DFT results

Formula  Case  Theory  Remark  Ground-state partial charge on Ru from Bader analysis [e]  q_Bader(Ru) with the core hole (hole charge included) [e]
(2×2)-O_hcp/Ru(0001) at θ_O = 0.25  surface Ru atom (bonded to H, O and 9 Ru; 1.1 Å below the adsorbate-free surface's top heavy atom; one of 2 alike) beside reacted SiHCl3 (split into Cl2Si (on O and Ru), H (on Ru) and Cl (on Ru)), surface coverage 0.99 nm⁻²  r2SCAN on r2SCAN+rVV10 geometries  other products may be lower  0.28  -0.04
RuAl(110) (clean surface)  surface Ru atom (bonded to 6 Al and 4 Ru, and to Si and Cl of the adsorbate; 0.2 Å above the adsorbate-free surface's top heavy atom; one of 2 alike) beside reacted SiMeCl3 (split into CH3Si (on Al and Ru) and 3 × Cl (on Al and Ru)), surface coverage 1.00 nm⁻²  r2SCAN on r2SCAN+rVV10 geometries  other products may be lower  -1.66  -1.51